{"formula": "3C-SiC", "sg": "F-43m", "case": "Ga on C's site, charge -1, no free-carrier scattering, 1e20 defects/cm³, 300 K, relaxation-time approximation", "xc": "HSE06 (partly with r²SCAN force constants) + T-matrix and Boltzmann transport", "remark": "the same calculation in r2SCAN missed its lab check on dopants that give free carriers; the defect's scattering is probably a little low; may not be converged in the phonon mesh", "frequency up to which the spectral thermal conductivity integrates to 50% of κ_lat [THz]": 2.0, "cutoff phonon mean free path for 50% accumulation of κ_lat [nm]": 2700}